{"compound": "Al4Sb3As", "space_group": "P-43m", "method": "DFT (LDA)", "remark": "doubtful: it includes the strain energy of another functional's geometry", "ΔH_mix relative to AlSb (F-43m) and AlAs (F-43m) [meV atom⁻¹]": 23.39}